First-principles data

In2AlGaS2TeSe in Pm by HSE06 (remark: doubtful: it includes the strain energy of another functional's geometry) -> energy of mixing from In2Ga2S2TeSe and In2Al2S2TeSe in the Pm structure -8.984 meV/atom